DFT results

r2SCAN, initial state alone gives In2MgSe4 in #166 (element: Se) a site-averaged Se 3d5/2 BE (initial-state approximation) of 52.63 eV and a range of initial-state Se 3d5/2 binding energies across sites of 1.14 eV.